Simulation summary

Q: What does r²SCAN give for RuO(PO<sub>4</sub>) (C2/c, No. 15)?
A: The ρ is 4.17 g/cm^3, the energy relative to the most stable decomposition products is -25 meV atom⁻¹ and the cohesive energy is 5.08 eV atom⁻¹.

Task: estimate the GGA-PBEsol result for the (211) surface of TiPd2Zn (Fm-3m).
Answer: work function φ 4.2 eV

Q: What does r²SCAN give for BaBiCuF7 (P21/c)?
A: The E<sub>form</sub> is -2.9 eV atom⁻¹.

Task: estimate the r²SCAN result for V<sub>2</sub>CrFe<sub>3</sub>Si<sub>2</sub> (Pn-3m, No. 224).
Answer: max. atomic moment 1.58 Bohr magnetons, saturation magnetization 0.10 T, magnitude of the spin polarization at the Fermi level 64 % and energy advantage of parallel spin alignment over the best alternative arrangement -9 meV per magnetic atom

Q: What does r²SCAN give for Si3BN5 (P63/mmc)?
A: The magnetic moment is 0.0 μB/atom.

Task: estimate the r²SCAN+U result for V<sub>2</sub>O<sub>3</sub> (Pbcn, No. 60) (remark: the magnetic order is undecided).
Answer: magnetic moment 0.8 μB/atom

Task: estimate the RPBE against the same mixture relaxed again result for Ta<sub>2</sub>NiH<sub>3</sub> (Cc, No. 9) (compare: mixture).
Answer: RPBE energy relative to the mixture of competing phases 24 meV atom⁻¹

Task: estimate the r²SCAN+rVV10 result for NiCo<sub>3</sub>S<sub>4</sub> (P-3m1, No. 164).
Answer: max. atomic moment 1.83 Bohr magnetons, saturation magnetization 0.00 T, magnitude of the spin polarization at the Fermi level 0.00 % and energy advantage of parallel spin alignment over the best alternative arrangement -77 meV per magnetic atom